DFT results

With DFT (LDA), we obtain for a (010) slab of monoclinic Ga4P3Sb (Cm) (7.9 Å film) an ionization potential of 5.3 eV. Calculations on the (11-20) surface of KBiSSe (R3m) (4.2 Å film) with r2SCAN+rVV10 yield an ionization potential of 4.6 eV. Calculations on a (11-20) slab of hexagonal HSSc (P-6m2) (3.5 Å film) with TASK yield an ionization potential of 6.5 eV. With hybrid DFT (HSE06), we obtain for a (010) slab of orthorhombic Cd2Se3Zn (Imm2) (6.3 Å film) an ionization potential of 6.0 eV. With rMS-RPBEl, we obtain for a (11-20) slab of trigonal As2O6Ra (P-31m) (9.9 Å film) an ionization potential of 6.6 eV. Calculations on a slab cut parallel to the (001) plane of AlN2Sc (about 8 Å thick ({100} on the underlying cubic axes), with In for the outermost Sc) with optB86b-vdW yield an ionization potential of 3.4 eV. With r2SCAN+D3(BJ), we obtain for a 2D sheet of monoclinic Hf2S4Se2Sn (Cm) (1 layer) (remark: doubtful) an ionization potential of 6.4 eV. Calculations on a sheet of InGeTe3 (P-31m) (2 layers) with PBEsol+D3(BJ) yield an ionization potential of 5.2 eV. With DFT-PBEsol, we obtain for a (010) slab of monoclinic Ag2MgSSe3Si (Cm) (4.1 Å film) an ionization potential of 5.6 eV. With DFT-PBEsol, we obtain for a (100) slab of triclinic Cl2Li (P-1) (14.0 Å film) an ionization potential of 7.0 eV. With N12-SX, we obtain for a 2D sheet of Mo2SSeTe2 (remark: doubtful) an ionization potential of 5.4 eV. Calculations on a (100) slab of tetragonal Ga5P4Sb (I-4) (8.8 Å film) with DFT-PBEsol yield an ionization potential of 4.7 eV.